Calculated properties

NbAs (I41md), free-standing 2.95 nm thick (001) film, 20 atomic layers, unlike faces with the top one Nb-terminated, with 8.3 H atoms/nm² adsorbed in an ordered layer on the top face by RPBE on rescaled r²SCAN geometries (remark: functionals differ widely on its moments) → DOS(EF) normalised by the number of atoms in the conductor 0.297 states/(eV atom)